DFT results

We ran r2SCAN meta-GGA on PtFeZr4 [I422, no. 97] and found that its intensity reflection coefficient at 450 nm is 54 %, its intensity reflection coefficient at 550 nm is 59 %, its intensity reflection coefficient at 633 nm is 61 % and its intensity reflection coefficient at 650 nm is 62 %.